First-principles data

r²SCAN gives CuAlO2 in I-4m2 a volumetric mass density of 4.08 g cm⁻³, an energy relative to the most stable decomposition products of 157 meV atom⁻¹ and a cohesive energy E_c of 5.42 eV per atom. Experimentally, CuAlO2 (rhombohedral, R-3m) has a density of 5.104 g/cm³ (X-ray).
r²SCAN predicts that Ca₂GaON in No. 129 has a bulk modulus of 97 GPa.
r²SCAN predicts that LiHoMgWN₄ in No. 7 has a total (electronic + ionic) dielectric constant of 11.4.
r2SCAN+rVV10 gives (SOF3)(BF4) in R3m a volumetric mass density of 2.57 g cm⁻³, an energy relative to the most stable decomposition products of 89 meV atom⁻¹ and a cohesive energy E_c of 4.06 eV per atom.
perturbation theory (r2SCAN) gives Y2Te3 in Immm (temperature: 300, bands: hse06, carriers: electrons, doping: 19) an electronic dielectric constant supplied to AMSET of 8.4.
r²SCAN gives the (010) face of BaTi₂O₅ in No. 63 an ionization potential (IP) of 5.90 eV.
HSE06 gives K₆NaMg₇H₈F₁₃ in No. 8 (remark: or more) a HSE06-calculated hole mass m_h along the highest-mass direction of 50 m_e.
r2SCAN+rVV10 predicts that Na₃AgTe₂ in No. 72 has a V/N of 31.4 Å3/atom.
r2SCAN+U gives Co₂Pt₃O₈ in No. 12 a net spin moment of 0.00 Bohr magnetons per atom.
HSE06 gives ZnGa2GeN4 in Pmn21 (temperature: 300) a phonon thermal conductivity in the direction of highest conductivity at 300 K from HSE06 Boltzmann transport calculations of 95.58 W m-1 K-1, a HSE06-BTE average κ_lat at 300 K with no isotope scattering of 101.28 W m-1 K-1, a HSE06-BTE ratio of four-phonon to total scattering for heat-conducting modes at T = 300 K of 3.4 %, a phonon mean-free-path at a normalised accumulated thermal conductivity of 0.5 at 300 K (Peierls–Boltzmann equation, HSE06) of 597.9 nm, a κ_L along a at 300 K (HSE06, BTE) of 90.18 W m-1 K-1 and a HSE06 phonon thermal conductivity in the b direction at 300 K from Boltzmann transport theory of 92.45 W m-1 K-1.
HSE06 predicts that Bi₂₄V₂O₄₁ in No. 16 has a computed bandgap energy of 2.80 eV.
r²SCAN predicts that ordered AgAuGa₀.₄Al₆.₆N₇ in No. 156 has a formation energy of -1.36 eV per atom.